DFT results

PET-OMat-S (machine-learned potential) predicts that the (11-20) surface of Pt2Al3 (P-3m1) (4.2 Å thick) has a surface energy σ of 1.3 J m-2. r²SCAN gives the (001) surface of Cu5Zn6 (Immm) (11.3 Å thick) a surface energy σ of 1.3 J m-2. SevenNet-l3i5 (machine-learned potential) predicts that the (001) surface of V11Mo (Immm) (12.6 Å film) has a surface energy σ of 2.5 J m-2. GGA-PBEsol predicts that the (110) surface of MgRuGa (I4mm) (6.7 Å thick) has a surface energy σ of 1.6 J m-2.